Computed values

anatase (TiO2), under biaxial strain of +2% in the (001) plane | DFT (PBEsol) | perpendicular strain ε⊥ along the (001) normal: -2.774 %
zinc-blende ZnS in F-43m, cubic, under biaxial strain of -1.2% in the (001) plane | DFT (PBEsol) (remark: doubtful) | perpendicular strain ε⊥ along the (001) normal: 1.459 %
Cd2STe in P-4m2, tetragonal, under biaxial strain of +0.75% in the (001) plane | DFT (PBEsol) | perpendicular strain ε⊥ along the (001) normal: -1.091 %
CsBr2F in P4/mmm, tetragonal, under biaxial strain of +2% in the (001) plane | DFT (r2SCAN) | perpendicular strain ε⊥ along the (001) normal: -0.303 %
beta-Sn, under biaxial strain of +1.5% in the (001) plane | DFT (PBEsol) | perpendicular strain ε⊥ along the (001) normal: -0.993 %
rutile ZnF2 in P42/mnm, +2% biaxial strain in the (001) plane | DFT (PBEsol) | perpendicular strain ε⊥ along the (001) normal: -1.778 %
B2AsSb in P-4m2, tetragonal, under biaxial strain of -0.75% in the (001) plane | DFT (PBEsol) | perpendicular strain ε⊥ along the (001) normal: 0.434 %
AlB2N2P in I-4m2, -2.4% biaxial strain in the (001) plane | DFT (PBEsol) | perpendicular strain ε⊥ along the (001) normal: 1.623 %
gamma TiAl, under biaxial strain of -1.5% in the (001) plane | DFT (PBEsol) | perpendicular strain ε⊥ along the (001) normal: 1.687 %
tetragonal PbTiO3 in P4mm, tetragonal, under biaxial strain of -1.6% in the (001) plane | DFT (PBEsol) | perpendicular strain ε⊥ along the (001) normal: 5.564 %
Hf2Ge in I4/mcm, +1.2% biaxial strain in the (001) plane | DFT (PBEsol) | perpendicular strain ε⊥ along the (001) normal: -0.621 %
LaIrSi3 in I4mm, tetragonal, under biaxial strain of +1% in the (001) plane | DFT (PBEsol) | perpendicular strain ε⊥ along the (001) normal: -0.767 %
Ge2SiC in P-4m2, tetragonal, under biaxial strain of -1.5% in the (001) plane | DFT (r2SCAN) | perpendicular strain ε⊥ along the (001) normal: 0.963 %
CuAu-ordered GaAlN2 in P-4m2, +0.8% biaxial strain in the (001) plane | DFT (PBEsol) | perpendicular strain ε⊥ along the (001) normal: -0.903 %
K2PtBr4 in P4/mmm, tetragonal, under biaxial strain of -1% in the (001) plane | DFT (r2SCAN) | perpendicular strain ε⊥ along the (001) normal: 0.640 %
rutile GeO2, under biaxial strain of +0.5% in the (001) plane | DFT (PBEsol) | perpendicular strain ε⊥ along the (001) normal: -0.304 %
LiBSiO4 in I-4, tetragonal, under biaxial strain of +0.8% in the (001) plane | DFT (PBEsol) | perpendicular strain ε⊥ along the (001) normal: -0.690 %
ZnTe, under biaxial strain of +0.5% in the (001) plane | DFT (PBEsol) (remark: doubtful) | perpendicular strain ε⊥ along the (001) normal: -0.581 %
NaZnSb in P4/nmm, tetragonal, under biaxial strain of +1% in the (001) plane | DFT (PBEsol) | perpendicular strain ε⊥ along the (001) normal: -0.763 %
rutile SnO2 in P42/mnm, tetragonal, under biaxial strain of +1.5% in the (001) plane | DFT (PBEsol) | perpendicular strain ε⊥ along the (001) normal: -0.999 %
Pt2Si in I4/mmm, +1.5% biaxial strain in the (001) plane | DFT (PBEsol) | perpendicular strain ε⊥ along the (001) normal: -1.784 %
RuO2 in P42/mnm, tetragonal, under biaxial strain of -3% in the (001) plane | DFT (PBEsol) | perpendicular strain ε⊥ along the (001) normal: 2.199 %
ε-HfH2 in I4/mmm, tetragonal, under biaxial strain of -1.6% in the (001) plane | DFT (PBEsol) | perpendicular strain ε⊥ along the (001) normal: 2.372 %
BaCu2Se2 in I4/mmm, -0.5% biaxial strain in the (001) plane | DFT (r2SCAN) | perpendicular strain ε⊥ along the (001) normal: 0.445 %
Zr2Ag in I4/mmm, -0.75% biaxial strain in the (001) plane | DFT (PBEsol) | perpendicular strain ε⊥ along the (001) normal: 1.158 %
GeSi3 in P-4m2, tetragonal, under biaxial strain of -2.4% in the (001) plane | DFT (r2SCAN) | perpendicular strain ε⊥ along the (001) normal: 1.735 %
NaPF6 in Fm-3m, cubic, under biaxial strain of +3% in the (001) plane | DFT (r2SCAN) (remark: doubtful) | perpendicular strain ε⊥ along the (001) normal: -0.435 %
Ti2Ag in I4/mmm, tetragonal, under biaxial strain of +3% in the (001) plane | DFT (PBEsol) | perpendicular strain ε⊥ along the (001) normal: -4.335 %
Ca3BN3 in P4/mmm, -1.2% biaxial strain in the (001) plane | DFT (PBEsol) | perpendicular strain ε⊥ along the (001) normal: 0.813 %
MgHgS2 in P-4m2, tetragonal, under biaxial strain of +2% in the (001) plane | DFT (PBEsol) | perpendicular strain ε⊥ along the (001) normal: -3.256 %
φ-AgIn2 in I4/mcm, -1% biaxial strain in the (001) plane | DFT (PBEsol) | perpendicular strain ε⊥ along the (001) normal: 0.694 %
La2O2Te in I4/mmm, tetragonal, under biaxial strain of +3% in the (001) plane | DFT (PBEsol) | perpendicular strain ε⊥ along the (001) normal: -2.468 %